Formula & Space group & Method & Result \\
\hline
orthorhombic Co$_5$Ir & Amm2 & DFT (r2SCAN) & μ$_{0M}$ 1.64 T; Fermi-level spin polarization -49 % \\
monoclinic InGeF$_3$ & P2$_1$/m & r2SCAN+rVV10 & EFG tensor eigenvalue V$_{zz}$ for In -3.61 ×10²¹ V/m²; η of the EFG at In 0.49; magnitude of e²qQ/h at the In site 67.4 MHz; In NQR frequency ν$_{NQR}$ (highest line) 11.0 MHz; EFG tensor eigenvalue V$_{zz}$ for Ge -19.3 ×10²¹ V/m²; η of the EFG at Ge 0.18 \\
orthorhombic Sr$_3$(BH$_4$)$_3$(BO$_3$) & Cmc2$_1$ & DFT (r2SCAN) & average Sr Bader charge 1.65 e; average H Bader charge -0.66 e; average B Bader charge 1.94 e; average O Bader charge -1.61 e \\
triclinic C$_{10}$H$_{16}$O$_4$S$_2$ & P$\bar{1}$ & r2SCAN+rVV10 shifted to the HSE06 gap & E$_{onset}$ (direct absorption, α = 1/μm) 4.88 eV; calculated blueshift of the absorption onset from the bandgap 0.13 eV; E$_{onset}$ (direct absorption, α = 10/μm) 5.31 eV; direct optical absorption coefficient α at λ = 589 nm 0.00 per μm; limiting efficiency of a 0.5-micrometre-thick solar cell based on the direct absorption spectrum 0.0 % \\
rhombohedral ZrSe$_2$ & R$\bar{3}$m & r2SCAN+rVV10 & elastic stiffness C11 114 GPa; elastic stiffness C12 24.6 GPa; elastic stiffness C13 9.4 GPa; elastic stiffness C33 33.5 GPa; elastic stiffness C44 3.9 GPa; elastic stiffness C14 -1.0 GPa \\
orthorhombic Cs$_3$Cd$_2$Br$_3$Cl$_4$ & Immm & r2SCAN+rVV10 shifted to the HSE06 gap & refractive index along the a axis at 589 nm 1.80; b-axis refractive index at 589 nm 1.84; c-axis refractive index at 589 nm 1.83 \\
monoclinic MgNiF$_5$ & C2/c & r2SCAN+U & V/N 11.5 Å3/atom \\
triclinic C$_{16}$H$_{17}$N$_3$O$_2$ & P$\bar{1}$ & hybrid DFT (HSE06) & calculated band gap 4.89 eV \\